Simulation summary

According to r²SCAN+rVV10, the (0001) surface of Pt2BP7F24 (R3m) has a surface energy γ of 0.10 J/m².

At the DFT (r2SCAN) level, the (112) surface of K2(NO2)(NO3) (P1) (remark: may be polar) shows a surface energy γ of 0.22 J/m².

According to DFT (r2SCAN), the (310) surface of AlSi2C2N (Cmc21) has a surface energy γ of 2.37 J/m².

According to DFT (r2SCAN), cristobalite-type GeO₂ (100) (#92) has a surface energy γ of 1.19 J/m².

According to DFT (r2SCAN), the (130) surface of Sc2Zr7N10 (Cmcm) has a surface energy γ of 1.64 J/m².

According to DFT (r2SCAN), the (001) surface plane of K-Sc-Ir-Ag compound KSc₅Ir₄Ag₂ (#123) has a surface energy γ of 0.09 J/m².

At the DFT (r2SCAN) level, the (001) surface plane of Ti-Ru-Be compound Ti₂RuBe (#123) shows a surface energy γ of 2.57 J/m².

According to DFT (r2SCAN), Ca₆Cd₂As₂S₅ (100) (#65) has a surface energy γ of 0.50 J/m².

According to r²SCAN+rVV10, the (110) surface plane of lanthanum neodymium silver chloride (LaNd₃Ag₄Cl₁₆) (#81) has a surface energy γ of 0.38 J/m².

According to DFT (r2SCAN), the (101) surface of Pb2GeO4 (P42/mbc) (remark: perhaps lowered by a distortion) has a surface energy γ of 0.40 J/m².

At the r²SCAN+rVV10 level, BSCl (0001) (#164) shows a surface energy γ of 0.14 J/m².

According to DFT (r2SCAN), Ba₂Si₃O₈ (100) (#14) has a surface energy γ of 0.80 J/m².

At the r²SCAN+rVV10 level, the (103) surface of HgBeTe2 (P-42c) (remark: perhaps lowered by a distortion) shows a surface energy γ of 0.43 J/m².

According to DFT (r2SCAN), the (210) surface plane of cesium copper thorium sulfide (Cs₂Cu₂ThS₄) (#58) has a surface energy γ of 0.27 J/m².

According to DFT (r2SCAN), BeGaSiN₃ (010) (#9) has a surface energy γ of 2.10 J/m².

According to DFT (r2SCAN), NaSr₃SbO₆ (111̄) (#15) has a surface energy γ of 0.69 J/m².

At the DFT (r2SCAN) level, Cs₈K₄La₄H₃F₂₁ (201) (#2) shows a surface energy γ of 0.28 J/m².

According to r²SCAN+rVV10, the (101) surface of Na2LiBa4AgTe4F4 (P222) has a surface energy γ of 0.59 J/m².

According to DFT (r2SCAN), Ba₈Hf₃Sb₄O₂₄ (100) (#221) has a surface energy γ of 1.08 J/m².

At the DFT (r2SCAN) level, ordered Mg₀.₅Zn₀.₅S (101̄3) (#156) (remark: may be polar) shows a surface energy γ of 0.66 J/m².

According to r²SCAN+D4, the (0001) surface plane of ikunolite (Bi₄S₃) (#166) has a surface energy γ of 0.16 J/m².

At the DFT (r2SCAN) level, the (001) surface of NaCoGa6 (P4/mmm) (another cut, no spin) shows a surface energy γ of 0.87 J/m².

At the DFT (r2SCAN) level, the (101̄1) surface plane of Mg-Au-Ga compound MgAuGa (#189) shows a surface energy γ of 0.84 J/m².

According to r²SCAN+rVV10, the (100) surface plane of geversite (PtSb₂) has a surface energy γ of 1.08 J/m².